We ran r²SCAN on rhombohedral CoPdNi2 (R3m) (+2.4% biaxial strain in the (0001) plane) and found that its net magnetic moment μ is 0.93 μB per atom.